## Cs2CeI6 (P-3m1)
HSE06 results
enthalpy of formation: -1.6 eV/atom

## β-V$_{2}$O$_{5}$, substitutional germanium on the oxygen site ($\mathrm{Ge_{O}}$) (site 5 of 5), 1 in every 20 substituted
rVV10 results
substitution energy E$_{sub}$: 4.1 eV

## η-Ti$_{3}$Cu$_{3}$O, substitutional indium on the copper site (InCu) (12-fold site), 1 in every 12 substituted
r2SCAN results
remark: doubtful: the average over energy may be far from the value at the Fermi level itself, and can even change the other way
mean density of states in a window of roughly ±0.4 eV centred on E$_{F}$: 0.842 states/eV per atom

## Nb3V3C4 (Amm2)
r2SCAN results
cell volume per atom: 11 A^3/atom

## (110) WRu$_{3}$Si$_{2}$ surface (P4/mmm, #123), 8.1 Å thin film
PBEsol results
work function φ: 4.8 eV

## NbTi$_{2}$Te$_{6}$ (C2/m, #12), nanosheet, 2 layers thick
rev-vdW-DF2 results
mean density of states in a window of roughly ±0.2 eV centred on E$_{F}$: 0.635 states/eV per atom

## (110) zircon-type HoAsO$_{4}$ surface, 10.0 Å thin film
SevenNet-l3i5 (machine-learned potential) results
surface energy γ: 0.8 J/m2

## YScPt2 (Fm-3m)
r2SCAN-L results
mean density of states in a window of roughly ±0.2 eV centred on E$_{F}$: 0.599 states/eV per atom
avg. Fermi velocity v$_{F}$: 6.840 10⁵ m/s

## Co$_{7}$Pd$_{4}$Ni$_{3}$ (P3m1, #156), substitutional platinum on the palladium site (PtPd) (site 4 of 4), 8.33% Pt doping
PBEsol results
mean density of states in a window of roughly ±0.4 eV centred on E$_{F}$: 1.156 states/eV per atom
spin polarization around the Fermi energy: -55.91 %
maximum atom-resolved spin moment: 1.834 μ_B

## (11$\bar{2}$0) Hf$_{2}$GaC surface (R$\bar{3}$m, #166), 8.1 Å thin film
HSE06 results
mean density of states in a window of roughly ±0.2 eV centred on E$_{F}$: 0.376 states/eV per atom

## Ag3AsS4 (Pmn21), (100) surface, 15.5 Å film
LDA results
calculated direct band gap: 0.964 eV

## Al2Cu, (010) film, about 8 Å thick ({110} on the underlying cubic axes)
LDA results
remark: doubtful
mean density of states in a window of roughly ±0.2 eV centred on E$_{F}$: 0.308 states/eV per atom